gallium monophosphide (GaP), (N_P + Cd_Ga) complex, charge -1, atom: Cd with 1 N at 2.31 Å and 3 P at 2.53 Å, part of the defect by PBEsol ΔSCF on r2SCAN geometries (remark: such values missed their lab check, which had only other elements; one k-point can split like atoms by about 0.3 eV) => Cd 3d core-level binding energy shift relative to substitutional Cd on the Ga site in charge state -1 0.13 eV
cadmium(II) telluride (CdTe), (V_Cd + F_Te) complex, charge +1, atom: Cd with 1 F at 2.20 Å and 3 Te at 2.80 to 2.92 Å, 2.2 Å from the defect by r2SCAN ΔSCF (remark: such values missed their lab check, which had only other elements) => EB(Cd 3d) − EB(Cd 3d, perfect crystal) 0.24 eV, initial-state term of ΔEB(Cd 3d) (defective minus perfect crystal) 0.01 eV, final-state term of the Cd 3d CLS (referenced to the defect-free bulk) 0.23 eV